First-principles data

## CoFeF₆ (P1̄, #2)
r2SCAN+U results
net magnetic moment μ: 0.00 μB per atom

## SnBrF (Pnma, #62)
r2SCAN+rVV10 results
net magnetic moment μ: 0.00 μB per atom

## KLi₃U₄O₁₂ (Im3̄, #204)
r2SCAN+U results
net magnetic moment μ: 0.00 μB per atom

## RhVO₄ (P4̄2₁m, #113)
r²SCAN results
net magnetic moment μ: 0.00 μB per atom

## AgHgSCl (Pmma)
r2SCAN+rVV10 results
net magnetic moment μ: 0.00 μB per atom

## CoSn-type TaN
PBE results
net magnetic moment μ: 0.00 μB per atom

## GeVO4 (I41md)
r2SCAN+U results
net magnetic moment μ: 0.00 μB per atom

## thortveitite-type Mn2P2O7 (C2/m)
r2SCAN+rVV10 results
net magnetic moment μ: 0.00 μB per atom

## La₂Rh₂Te (P6₃/mmc, #194)
r²SCAN results
net magnetic moment μ: 0.00 μB per atom

## La₃Co₂Sn₄Sb₃ (Cmmm, #65)
r²SCAN results
net magnetic moment μ: 0.00 μB per atom

## Dy2Pd2In (P4/mbm)
PBE results
remark: 4f moments left out
net magnetic moment μ: 0.00 μB per atom

## CoOsIr (Ama2, #40)
r²SCAN results
net magnetic moment μ: 0.49 μB per atom

## CuFeO(AsO₄) (C2/c, #15)
r2SCAN+U results
net magnetic moment μ: 0.00 μB per atom

## KCaOs₄P₄ (P4/mmm, #123)
r2SCAN+rVV10 results
net magnetic moment μ: 0.00 μB per atom

## KMgInSb2 (I-4m2)
r2SCAN+rVV10 results
net magnetic moment μ: 0.00 μB per atom

## Sr(OH)Cl·H₂O (Cm, #8)
r2SCAN+rVV10 results
net magnetic moment μ: 0.00 μB per atom

## RbBi₃O₄Cl₂ (Amm2, #38)
r²SCAN results
net magnetic moment μ: 0.00 μB per atom

## Li₃NiSbO₅ (P1̄, #2)
r2SCAN+U results
remark: the magnetic order is undecided
net magnetic moment μ: 0.00 μB per atom

## NaTl₂GaF₆ (Fm3̄m, #225)
r2SCAN+rVV10 results
net magnetic moment μ: 0.00 μB per atom

## LiCrGeO₄ (Cmcm, #63)
r2SCAN+U results
net magnetic moment μ: 0.00 μB per atom

## Li₂RuZn₃ (P3̄m1, #164)
r²SCAN results
net magnetic moment μ: 0.00 μB per atom

## VMo₃Ni₂B₄ (Amm2, #38)
r²SCAN results
net magnetic moment μ: 0.00 μB per atom

## TaNi4 (I4/m)
PBE results
net magnetic moment μ: 0.00 μB per atom

## Ag2TeO3 (P-3)
PBE results
net magnetic moment μ: 0.00 μB per atom